{"formula": "Ni₆CSn₂", "sg": "P6̄2m", "xc": "DFT (PBE)", "bulk modulus [GPa]": 155}
{"formula": "rock-salt YN", "sg": "Fm-3m", "xc": "PET-MAD-S 1.6 (machine-learned potential)", "bulk modulus [GPa]": 149}
{"formula": "ScAlO₃", "sg": "R3", "case": "R3 chemical order, 62% hetero-pairs", "xc": "rigid-ion Morse (force field)", "bulk modulus [GPa]": 232, "observed": "ScAlO3 (orthorhombic perovskite, Pnma): bulk modulus 232 GPa (298 K)"}
{"formula": "ordered Na₀.₂₅K₀.₇₅H", "sg": "Pmmm", "xc": "PET-OMat-S (machine-learned potential)", "bulk modulus [GPa]": 15}
{"formula": "ordered Ba₀.₅Sr₀.₅TiO₃", "sg": "P4/mmm", "xc": "rigid-ion Morse (force field)", "bulk modulus [GPa]": 165}
{"formula": "AgCuAl₂S₄", "sg": "I4̄", "xc": "DFT (PBEsol)", "bulk modulus [GPa]": 83}
{"formula": "AlGa₂P₃", "sg": "Imm2", "case": "8 GPa", "xc": "DFT (PBEsol)", "bulk modulus [GPa]": 118}
{"formula": "MnFeCo₂", "sg": "I4̄m2", "xc": "MEAM (force field)", "remark": "not the ground state", "bulk modulus [GPa]": 193}